| compound | symmetry | case | method | remark | total magnetic moment per atom [μ_B/atom] |
|---|---|---|---|---|---|
| rubidium iron hydride (Rb₂FeH₄) | I4/mmm, #139 | - | r²SCAN | - | 0.29 |
| cobalt indium oxide (Co₄InO₈) | F4̄3m, #216 | (001) facet, 4.1 Å film | r²SCAN | - | 0.08 |
| hafnium chromium nitride (Hf₂CrN₃) | I4/mmm, #139 | (001) facet, 6.6 Å film | HSEsol | - | 0.55 |
| Cr-Al compound CrAl | Imma, #74 | (110) facet, 8.6 Å film | PBEsol | doubtful | 0.27 |
| cobalt platinum oxide (CoPt₂O₆) | P3̄1m, #162 | (112̄0) facet, 10.2 Å film | HSE06 | - | 0.44 |
| rubidium cobalt fluoride (Rb₂CoF₄) | I4/mmm, #139 | - | MS0 | - | 0.14 |
| WCo7Rh | Imm2 | - | r2SCAN+rVV10 | - | 1.24 |
| NdP | Fm-3m | (001) surface, 11.5 Å film | r²SCAN | doubtful: the cell isn't fully relaxed | 1.50 |
| Mn-Au-Ag compound MnAu₂Ag | I4̄m2, #119 | - | PBEsol+SOC | - | 1.07 |
| FeCo4Ni3 | R3m | (11-20) surface, 3.7 Å film | GAM | - | 1.61 |
| Cs2RbMnO4 | Imm2 | (100) surface, 15.7 Å film | PBEsol | - | 0.25 |
| tantalum chromium boride (TaCrB₄) | P6/mmm, #191 | (112̄0) facet, 9.2 Å film | r²SCAN | - | 0.27 |
| Co-Ni compound Co₄Ni | C2/m, #12 | (100) facet, 7.1 Å film | vdW-DF2 | - | 1.49 |
| Ti3Pd3Ge2Si | - | (10-10) film, about 11 Å thick (on the ordered crystal's own axes), with Pt for the outermost Ge | HSE06 | - | 0.33 |
| I₄MoOTl | C2, #5 | - | PBEsol+SOC | not the ground state | 0.13 |
| Co-Pd-Ni compound CoPd₃Ni₄ | I4/mmm, #139 | (100) facet, 5.5 Å film | r²SCAN | - | 0.80 |
| Co-Pd compound Co₆Pd | I4/mmm, #139 | (100) facet, 5.1 Å film | PBEsol | - | 1.58 |
| titanium vanadium selenide (TiV₂Se₆) | C2/m, #12 | two-dimensional crystal, 2 layers | rVV10 | - | 0.23 |
| BiClMnS₂ (010) surface | Pnma, #62 | 3.8 Å film | r²SCAN | not the ground state | 1.00 |
| cesium sodium titanium fluoride (Cs₂NaTiF₆) | Fm3̄m, #225 | - | LDA | - | 0.10 |
| double perovskite CuO₆Sr₂W (100) surface | - | 5.4 Å film | r²SCAN | - | 0.10 |
| Y-Fe-Al-Ga compound Y₂FeAl₂Ga₄ | I4/mmm, #139 | - | PBEsol+SOC | - | 0.16 |
| Fe-Rh-Al compound FeRh₂Al₈ | - | (001)-oriented film, about 11 Å thick (on the ordered crystal's own axes) | HISS | not the ground state | 0.10 |
| NaBa2RuO6 | Fm-3m | (110) surface, 8.7 Å film | HSE06 | - | 0.10 |